Calculated properties

formula & space group & system & method & remark & result \\
\hline
gamma-MoNi$_3$(100) surface & - & 4.2 Å film & r2SCAN meta-GGA & - & work function 5.06 eV \\
FeCoP2S6 & C2 & sheet, 1 layer & DFT-LDA & - & work function 5.04 eV \\
ordered Mg$_{0.5}$Zn$_{0.5}$O(11$\bar{2}$0) surface & R$\bar{3}$m, rhombohedral & 4.5 Å film & r2SCAN meta-GGA & - & average nearest-neighbor distance 2.045 Å; vertical distance between the film's topmost and bottommost nuclei 2.912 Å; closest atom–atom distance 2.004 Å \\
NiSnSb$_2$ & R3m, rhombohedral & - & SevenNet-0 (machine-learned potential) & - & cell volume per atom 28.8 Å^3/atom \\
zinc blende iron mononitride(110) surface & - & 10.5 Å film & r2SCAN meta-GGA & doubtful & work function 5.14 eV \\
MgAu$_2$PbSn$_2$ & R3m, rhombohedral & point defect Cd$_{\mathrm{Pb}}$, 1 in 4 & DFT-LDA & doubtful: it includes the strain energy of another functional's geometry & ΔE$_{sub}$ -0.27 eV \\
Cd$_2$ZnS$_2$Se(100) surface & I$\bar{4}$m2, tetragonal & 4.1 Å film & PBE+D3 & doubtful: it includes the strain energy of another functional's geometry & surface energy per unit area 0.46 J/m² \\
WC-type niobium(III) nitride(11$\bar{2}$0) surface & P$\bar{6}$m2, hexagonal & 4.4 Å film & DFT (PBE) & - & surface energy per unit area 2.91 J/m² \\
B2 CoFe(110) surface & Pm$\bar{3}$m, cubic & 6.0 Å film & DFT (PBE) & doubtful: it includes the strain energy of another functional's geometry & surface energy per unit area 2.58 J/m² \\
GeSi$_2$N$_4$ & R3m, rhombohedral & neutral point defect Ge$_{\mathrm{Si}}$ (6-fold site), 28-atom cell & DFT (PBEsol) & - & mean outward relaxation of the nearest neighbours around the defect 0.059 Å; maximum host-atom displacement 0.066 Å \\
MoN & I4/mmm & (110) surface, 4.0 Å film & PET-OMat-S (machine-learned potential) & - & surface energy per unit area 1.54 J/m² \\
Ca$_2$ScVO$_6$ & I4/m, tetragonal & - & DFT (PBE) & doubtful & orientationally averaged effective hole mass (harmonic average) 2.241 m_e \\